Computed values

crystal	method	theoretical E$_g$(PtSeS) [eV]	theoretical E$_g$(ZnPS$_3$) [eV]
monolayer ZnPS$_3$ stacked on monolayer PtSeS	HSE06 with r2SCAN's spin-orbit shift	2.11	3.43